DFT results

We ran HSE06-D3(BJ)//r²SCAN+rVV10 on the reaction HCOOH → O2CH* + H* (by O-H scission, opening one of the surface's Si-O bonds) on amorphous SiO2 with 4.1 OH/nm² (slab cell with a surface area of 1.45 nm²) (remark: not checked against measurements; one patch of a glass that a learned potential made; the slab has a lower form) and found that its ΔE_r for forming the adsorbed products from the non-interacting reactants, with the surface annealed is -1.05 eV.
We ran r²SCAN on a Zn atom (bonded to 3 O; to 4 O without the defect; 2.72 Å from the defect) at interstitial H (charge -1; as H on metal; nearest metals Zn at 1.8 Å, In at 1.9 Å, Zn at 2.7 Å, Ga at 2.7 Å and In at 2.8 Å) in amorphous InGaZnO4 of low density (5.24 g/cm³) (remark: not checked against measurements; a learned potential made the glass; usually not the lowest form at this charge; includes a lasting rearrangement of the glass; without the cell's charged background, about 0.2 eV higher per unit of positive charge; with the core hole its sign may differ) and found that its initial-state zinc 1s core-electron binding energy minus its mean value in the film without defects is 0.45 eV and its Zn 1s binding energy shift in the initial-state approximation, relative to the same atom without the defect is 0.54 eV.